At the WC level, SbNbO4 (space group Cmmm, no. 65) (remark: doubtful: it includes the strain energy of another functional's geometry) shows a ΔEf of -2.00 eV per atom.

At the GGA-PBEsol level, In2Os2O7 (space group Fd-3m, no. 227) (remark: doubtful) shows a ΔEf of -1.21 eV per atom.